Simulation summary

low-density non-crystalline InGaZnO₄ (mass density 5.24 g/cm³), O atom (neighbours Ga at 1.86 Å (which has 4 O), Zn at 1.94 Å (4 O), In at 2.21 Å (6 O)), melt-quench model no. 5, without defects, 1 eV smearing, energy calibration from the experimental ZnO peak position by r2SCAN with half a core hole (remark: such values missed their lab check; a learned potential made the glass) => peak energy of the O K-edge absorption (5th of 5 peaks) 543.2 eV
a-GaZnO (Ga:Zn = 5:1), O atom (neighbours Ga at 1.86 Å (which has 4 O), Ga at 1.86 Å (4 O), Ga at 1.95 Å (5 O)), quenched sample #4, defects: none, rearranged to lower energy, broadening: 1 eV, energy calibration: measured ZnO peak by LAK with a full core hole on r2SCAN geometries (remark: such values missed their lab check; a learned potential made the glass) => peak energy of the O K-edge absorption (5th of 5 peaks) 545.7 eV
a-InZnO (In:Zn = 2:1), O atom (neighbours Zn at 1.92 Å (which has 4 O), In at 2.05 Å (5 O), In at 2.12 Å (5 O); 2.5 Å from the defect) at an O vacancy (charge +2; the missing O was bonded to 3 In and 1 Zn; nearest metals In at 2.3 Å, In at 2.5 Å, In at 2.6 Å, In at 2.8 Å and Zn at 2.9 Å), spectrum broadened by 1 eV, photon energies calibrated using the experimental ZnO peak by r2SCAN with a full core hole (remark: such values missed their lab check; a learned potential made the glass; includes a lasting rearrangement of the glass) => peak energy of the O K-edge absorption (5th of 5 peaks) 545.7 eV
amorphous mixed oxide of indium, gallium and zinc in the atomic proportions 1:2:1, O atom (neighbours Ga at 1.84 Å (which has 4 O), In at 2.02 Å (4 O), In at 2.32 Å (6 O)), melt-quench model no. 6, without defects, 1 eV smearing, energy calibration from the experimental ZnO peak position by r2SCAN with a full core hole (remark: such values missed their lab check; a learned potential made the glass) => peak energy of the O K-edge absorption (5th of 5 peaks) 543.6 eV